First-principles data

Calculations on Pb₄GeTe₅ (space group I4) with r²SCAN + spin-orbit coupling yield a valence spin splitting of 140 meV, a valence spin splitting coefficient α of 3.3 eV Å, a conduction spin splitting of 150 meV and a conduction spin splitting coefficient α of 3.5 eV Å.

Calculations on LaCuMg₂S₄ (space group Cmcm) with r²SCAN + spin-orbit coupling yield a valence spin splitting of 0.00 meV, a valence spin splitting coefficient α of 0.00 eV Å, a conduction spin splitting of 0.00 meV and a conduction spin splitting coefficient α of 0.00 eV Å.

Calculations on Mo₂Te₃Se (space group P3m1) with r²SCAN + spin-orbit coupling yield a valence spin splitting of 0.00 meV and a conduction spin splitting of 28 meV.

With r²SCAN + spin-orbit coupling, we obtain for frolovite (Ca[B(OH)₄]₂) a valence spin splitting of 0.00 meV, a valence spin splitting coefficient α of 0.00 eV Å, a conduction spin splitting of 0.00 meV and a conduction spin splitting coefficient α of 0.00 eV Å.

Calculations on C6H3ClN2O5 (space group P21) with r²SCAN + spin-orbit coupling yield a valence spin splitting of 0.00 meV and a conduction spin splitting of 0.00 meV.

Calculations on ScInTeO₆ (space group P-31c) with r²SCAN + spin-orbit coupling yield a valence spin splitting of 0.00 meV, a valence spin splitting coefficient α of 0.00 eV Å, a conduction spin splitting of 0.00 meV and a conduction spin splitting coefficient α of 0.00 eV Å.

Calculations on C19H14O4 (space group P-1) with r²SCAN + spin-orbit coupling yield a valence spin splitting of 0.00 meV, a valence spin splitting coefficient α of 0.00 eV Å, a conduction spin splitting of 0.00 meV and a conduction spin splitting coefficient α of 0.00 eV Å.

With r²SCAN + spin-orbit coupling, we obtain for IrBiAs (space group P21/c) a valence spin splitting of 0.00 meV, a valence spin splitting coefficient α of 0.00 eV Å, a conduction spin splitting of 0.00 meV and a conduction spin splitting coefficient α of 0.00 eV Å.